DFT (r2SCAN) predicts that Gd2CoGe2 [C2/m] has a magnetic moment per atom of 0.00 μB/atom.

G0W0 from r2SCAN predicts that BiMg2O2(AsO4) [Cmcm] has a calculated G0W0 band gap of 5.83 eV.

RPBE predicts that a (110)-oriented surface of YCu9Sn2 [P4/mbm] (slab: large) has a RPBE ΔE_ads(*O) of -0.35 eV.

DFT (r2SCAN) gives the (103) surface of BaAg2Sn2 [I4/mmm] a r2SCAN-calculated hydrogen adsorption energy ΔE_H of 0.03 eV, a r2SCAN-calculated chlorine adsorption energy ΔE_Cl of -1.76 eV and a r²SCAN adsorption energy difference ΔE_H* − ΔE_Cl* of 1.79 eV.

In experiments on InAs (F-43m), the band gap is 0.36 eV (zinc blende) and the band gap is 0.35 eV (300 K). hybrid DFT (HSE06) predicts that zinc-blende InAs [F-43m] has a calculated lowest direct bandgap of 0.42 eV and a calculated band gap including spin-orbit coupling of 0.30 eV.

DFT (r2SCAN) gives Zn16IrSi15O48 [P1] a volume per atom of 11.2 A^3/atom.

r2SCAN+rVV10 gives Sc3GaN2 [P63/mmc] a heat of formation of -1.69 eV atom⁻¹.

DFT (r2SCAN) predicts that La2Au3Zn [Fmmm] has a magnetic moment per atom of 0.00 μB/atom.

DFT (r2SCAN) gives Dy2PtAl4Si2 [I4/mmm] a shear modulus G of 63 GPa and an E-modulus of 159 GPa.

DFT (r2SCAN) gives LiDy4Se5 [I4/m] a K0 of 75 GPa.

r2SCAN+rVV10 predicts that MoPt [Pmma] has a volume per atom of 15.0 A^3/atom.

vdW-DF-cx predicts that a (20-1)-oriented surface of HfTa2Te6 [C2/m] has a work function of 4.76 eV.

DFT (r2SCAN) predicts that a (0001)-oriented surface of CaZnSn [P63/mmc] has a work function of 1.98 eV.

r2SCAN+rVV10 gives the (100) surface of Pb2AuI7 [P-1] a γ_surf of 0.21 J/m^2.

DFT (r2SCAN) gives MgSn2O5 [Cmcm] a K0 of 153 GPa.

DFT (r2SCAN) predicts that Li8AgTa7O24 [P1] (remark: the magnetic order is undecided) has a max. atomic moment of 0.56 Bohr magnetons, a saturation magnetisation μ_0M_s of 0.06 T and an energy advantage of parallel spin alignment over the best alternative arrangement of 0.0 meV per magnetic atom.